First-principles data

Calculations on Ti3Ta5C4 in P3m1, #156 ((0001) biaxial strain, ε = -3%) with r²SCAN yield a lattice constant a of 2.979 Å, a lattice constant c of 20.09 Å, a density of 11.80 g/cm³, a mean distance to the nearest neighbour of 2.264 Å, a shortest distance from Ta to its first shell of neighbours of 2.133 Å and a longest distance from Ta to its first shell of neighbours of 3.022 Å.

Calculations on MnP-type NiGe (uniaxial [100] strain of -0.8%) with r²SCAN yield a density of states within about 0.2 eV of the Fermi level of 0.300 states/eV per atom, an energy relative to the unstrained cell of 0.508 meV/atom and a uniaxial stress, positive in tension of -1.398 GPa.